HSEsol run on BaSrZr2O6 (space group P4/mmm) (remark: doubtful: it includes the strain energy of another functional's geometry) finished: energy relative to the ordered Amm2 structure = 2.016 meV/atom
DFT-HSE06 run on KLaTi2O6 (space group Fm-3m) (remark: doubtful: it includes the strain energy of another functional's geometry) finished: energy relative to the ordered Amm2 structure = 59.05 meV/atom